Computed values

At the rev-vdW-DF2//r2SCAN+rVV10 level, Ta(NMe2)5 adsorbed on dried amorphous SiO2, with strained, exposed Si and 1.4 free OH per nm² (coverage 0.69 per nm², intact) (remark: the same calculation in r2SCAN+rVV10 missed its lab check; one small patch, and a learned potential made the glass; the surface is metastable, as it has a lower form; at best metastable, as a reacted form is lower in r2SCAN+rVV10) shows an adsorption energy E_ads (negative = exothermic) of -1.42 eV.
According to r2SCAN meta-GGA, an In atom (bonded to 6 O; to 5 O without the defect; 2.66 Å from the defect) at interstitial H (charge +1; as a hydroxyl; nearest metals Zn at 2.3 Å, In at 2.7 Å, In at 2.7 Å, In at 2.8 Å and Zn at 3.0 Å) in a-InGaZnO4 model prepared by cooling at 3 K/ps (remark: not checked against measurements; a learned potential made the glass; without the cell's charged background, about 0.2 eV higher per unit of positive charge; with the core hole its sign may differ) has an initial-state In 1s core-level binding energy shift relative to the In average in the defect-free film of 0.04 eV and an initial-state ΔBE(In 1s) vs. the same atom without the defect of 0.00 eV.